DFT results

Sn2Fe2OsRuZr2 (space group P-42m, No. 111) / r2SCAN+rVV10 / heat of formation: -0.27 eV atom⁻¹
AsP3 (space group Cm, No. 8), 2D slab, 1 layer / HSE06+D3(BJ) (remark: doubtful: it includes the strain energy of another functional's geometry) / heat of formation: 0.24 eV atom⁻¹